Task: estimate the rVV10 result for VOBr [#59].
Answer: magnetic moment per atom 0.67 μB per atom